Simulation summary

r²SCAN+SOC gives NiAuIn₂ (P4/mmm, no. 123) (P = 10 GPa) a calculated band gap of 0.00 eV.
DD-PBE0 predicts that GeS2 (P42/nmc) has a calculated band gap of 2.39 eV. In the lab, GeS2 (amorphous) shows an optical gap of 3.15 eV.
HSE06 predicts that ordered W₀.₅Mo₀.₅O₃ (R3m, no. 160) (under uniaxial strain of -1% in the [0001] direction) has a lattice constant a of 5.401 Å, a lattice constant c of 13.22 Å, a density of 5.605 g/cm³, a mean distance to the nearest neighbour of 1.757 Å, a shortest distance from Mo to its first shell of neighbours of 1.749 Å and a longest distance from Mo to its first shell of neighbours of 1.749 Å.
MACE-MPA-0 (machine-learned potential) gives rhombohedral NiF3 (R-3c) a highest zone-centre vibration of the computed cell of 399.7 cm⁻¹.